First-principles data

## Ru3RhAl4 (P4/mmm, tetragonal), P4/mmm atomic arrangement with 50% mixed pairs
LAK results
remark: doubtful
density of states within about 0.4 eV of the Fermi level: 0.516 states/eV per atom

## rhombohedral Sb (R-3m)
TPSS results
remark: doubtful: the k-mesh, or the interpolation on it, may be too coarse
density of states within about 0.4 eV of the Fermi level: 0.188 states/eV per atom

## Nb2S2TeSe (R3m)
LDA results
density of states within about 0.4 eV of the Fermi level: 0.753 states/eV per atom

## Ca3LaGe8 (P-4m2, tetragonal)
PW91 results
density of states within about 0.4 eV of the Fermi level: 0.310 states/eV per atom

## ScRh3Co3P4 (Pm)
LDA results
density of states within about 0.4 eV of the Fermi level: 0.588 states/eV per atom

## Hf3W3C5 (Cm, monoclinic), ε_biax = +1.5% in the (001) plane
LDA results
density of states within about 0.4 eV of the Fermi level: 0.370 states/eV per atom

## Zr4Cr2C3N3 (P4mm, tetragonal), ferromagnetic (100) sheets with alternating magnetization
SCAN results
density of states within about 0.4 eV of the Fermi level: 0.185 states/eV per atom
spin polarisation near the Fermi level: 7.91 %
largest spin moment on one atom: 2.603 μB
energy relative to the ferromagnetic start: -794.1 meV per Cr atom

## ZrWMo4N6 (P3m1, trigonal)
GGA-PBE results
density of states within about 0.4 eV of the Fermi level: 0.416 states/eV per atom

## HfZrW3Ti3Si8 (Pmm2), -1.2% biaxial strain in the (001) plane
GGA-PBE results
density of states within about 0.4 eV of the Fermi level: 0.567 states/eV per atom
mean in-plane stress, positive in tension: -3.135 GPa

## Nb2CrCo3 (P63/mmc, hexagonal)
WC results
density of states within about 0.4 eV of the Fermi level: 1.231 states/eV per atom

## Ti3Nb2VN6 (Amm2, orthorhombic)
r²SCAN results
density of states within about 0.4 eV of the Fermi level: 0.445 states/eV per atom

## anti-Th3P4-type La4Bi3
r²SCAN results
density of states within about 0.4 eV of the Fermi level: 0.983 states/eV per atom